In₂V₂O₇ in C2/m / r2SCAN / maximum atomic magnetic moment μ_max: 0.76 Bohr magnetons / μ0M: 0.00 T / energy change from FM to the most stable non-FM ordering: -1 meV per magnetic atom
Ba2Sr6MnTi7O24 in Cmm2 / r²SCAN+U / maximum atomic magnetic moment μ_max: 2.60 Bohr magnetons / μ0M: 0.00 T / energy change from FM to the most stable non-FM ordering: -4 meV per magnetic atom
Bi₂ZnFe₂O₈(OH)₂ in P2₁/c / r²SCAN+U / maximum atomic magnetic moment μ_max: 3.96 Bohr magnetons / μ0M: 0.00 T / energy change from FM to the most stable non-FM ordering: -57 meV per magnetic atom
CsCl-type FeCo / r2SCAN / maximum atomic magnetic moment μ_max: 3.10 Bohr magnetons / μ0M: 2.46 T / magnitude of the spin polarization at the Fermi level: 18 % / energy change from FM to the most stable non-FM ordering: 338 meV per magnetic atom; vs observed: ordered moment 3.05 μB (ordered CsCl type, for Fe, approximate), saturation magnetisation 2.433 T (wairauite)
CsCl-type ScCo / r2SCAN / maximum atomic magnetic moment μ_max: 1.19 Bohr magnetons / μ0M: 0.00 T / magnitude of the spin polarization at the Fermi level: 0.00 %
CrP in Pnma / r2SCAN / maximum atomic magnetic moment μ_max: 2.32 Bohr magnetons / μ0M: 0.00 T / magnitude of the spin polarization at the Fermi level: 0.00 % / energy change from FM to the most stable non-FM ordering: -70 meV per magnetic atom
CuCoBr₄ in P2/m / r2SCAN / maximum atomic magnetic moment μ_max: 2.59 Bohr magnetons / μ0M: 0.00 T / energy change from FM to the most stable non-FM ordering: -5 meV per magnetic atom
Sc₅O₂ in C2/c / r2SCAN / maximum atomic magnetic moment μ_max: 0.27 Bohr magnetons / μ0M: 0.00 T / magnitude of the spin polarization at the Fermi level: 0.00 % / energy change from FM to the most stable non-FM ordering: -45 meV per magnetic atom